DFT results

crystal & system & functional & remark & Fermi-level-referenced Mg 2p binding energy (calibrated with one measured line) [eV] \\
\hline
TiN(001)/monoclinic HfO$_{2}$(010)/TiN(001) capacitor & added Mg atom (bonded to 5 O at 1.92 to 2.38 Å; 3.2 Å into the monoclinic HfO2(010) from the electrode's outer plane) at Mg on Hf's site (3.2 Å into the monoclinic HfO2(010) from the electrode's outer plane) in a stack & r²SCAN ΔSCF & atoms' shifts narrowly missed their lab check; one small model of the interface; the stack has a lower, rebuilt form; the oxide's binding energies are probably too high & 50.64 \\